First-principles data

Crystal, Symmetry, System, Theory, Remark, Result
Nb, Im-3m, "jump of one solute W atom into a neighboring Nb vacancy, 2.86 Å jump with fractional vector 0.5, 0.5, 0.5", LAK + a wind-force scattering model, the same calculation in r2SCAN missed its lab check; its sign is often wrong in transition metals, "electron-wind parameter K = ρZ_wind for I ∥ jump vector, counted negative when the wind drives the atom along the electron flow 121 micro-ohm cm"
reaction Al(C2H5)2* + TiCpCl3* → Al(C2H5)2Cl* + TiCpCl2* on Al-terminated Al3Ti(110), -, -, optB88-vdW//rev-vdW-DF2, this method puts whole depositions too far uphill, reaction energy at infinite separation of the adsorbed species -0.79 eV
the reaction cyclo[CH(SiI3)CHCHCHCH]* → (Cp)* + SiI3* on Si-terminated C49-TiSi2(021) (axes a < c < b), -, -, harmonic transition-state theory on RPBE//rev-vdW-DF2, the surface itself rearranges; an adsorbate has partly split, base-10 logarithm of the per-site reverse rate constant in s⁻¹ at 300 °C and unit coverages 2.4
Mo(110) (clean surface), -, "ordered monolayer of the phosphonic acid C11H25O4P (R-PO(OH)2 → RPO3H* + ½ H2, R = 11-hydroxyundecyl), 4.77 molecules per nm², 1 per cell", optB88-vdW on rev-vdW-DF2 geometries, this kind of calculation missed its lab check; such changes were mostly too negative; noisy by about 0.05 eV, work-function modification Δϕ due to the coating -2.29 eV
gas-phase dissociative ionization e⁻ + GaMeCl2 → GaCl2 + CH3⁺ + 2 e⁻, -, -, CCSD(T)//ωB97X-D3(BJ), not checked against measurements, minimum energy thermochemically required for the reaction at 0 K 13.07 eV
otherwise bromine-covered silicon (001)-(2×1) surface, -, "reaction SiHCl3(g) → SiHCl2* + Cl* (dissociative adsorption) at the two atoms of one dimer (bare Si and bare Si), 2.36 nm² cell", RPBE//r2SCAN+rVV10, r2SCAN+rVV10 missed its lab check on barriers, activation energy from the adsorbed state 0.38 eV; ETS − E(separated reactants) 0.75 eV; reverse activation energy 1.36 eV; max(Ej − Ei) over all states i and later states j of the reaction path 0.75 eV
otherwise clean Ge(001)-2×1, -, "reaction BH* → B* + H* (decomposition of an adsorbed fragment; the group's H moves to a surface Ge atom that is two bonds from its site) bridging the two atoms of one dimer (Ge and Ge), 2.56 nm² cell", r2SCAN+rVV10, -, "R(H-Ge) in the transition-state geometry, new bond 1.69 Å; TS bond length of the B–H bond that is cleaved 1.86 Å; lower bound on the magnitude of the imaginary frequency at the transition state 884 cm^-1"
bare RuAl(110), -, "Cl atom (bonded to W, and to Ru of the surface; Cl-W 2.42 Å, Cl-surface Ru 2.44 Å) of intact adsorbed WOCl4, coverage 1.00 per nm²", PBEsol ΔSCF on r2SCAN+rVV10 geometries, "its lab check passed, but had no case like this; at best metastable, as a reacted form is lower", Fermi-referenced Cl 2p3/2 XPS binding energy calibrated to a single measured peak 198.69 eV